We ran r2SCAN on Y₄ZnS₃ (I4/mmm) and found that its shear modulus is 52 GPa and its Young's modulus is 130 GPa.
We ran r2SCAN on Ta₁₂C₇N (P1) and found that its net magnetic moment is 0.0 μB per atom.